DFT results

In4NP2As (space group Pmm2), neutral H interstitial, 32-atom cell by DFT (PBEsol) => DOS within ~0.4 eV of EF 0.128 states/eV per atom
BaAgF6 (space group R-3m), (11-20) facet, thickness t = 3.8 Å by DFT (PBEsol) => DOS within ~0.2 eV of EF 0.277 states/eV per atom
Pd3Tl2Se2 (space group R-3m) by PET-OMAD-S (machine-learned potential) => volume per atom 20 Å³ per atom
ordered GaP0.5As0.5 (space group Pmc2_1) by r2SCAN meta-GGA => E_f -0.5 eV/atom
Ga2AlP2Sb (space group Imm2) by HSE06 hybrid DFT => calculated band gap Eg 1.5 eV
Ta2TiCr3P3 (space group Amm2) by rSCAN => DOS within ~0.4 eV of EF 0.444 states/eV per atom
TaIrO4 (space group C2/m) by r2SCAN meta-GGA (remark: doubtful) => hole conductivity effective mass (directional harmonic mean) 0.653 m₀
Sr2Cd11C13N26 (space group P-1), far pair by r²SCAN+D4 => calculated widest band gap in the vicinity of the Fermi level 2.797 eV, calculated electronic gap between occupied and empty levels 2.797 eV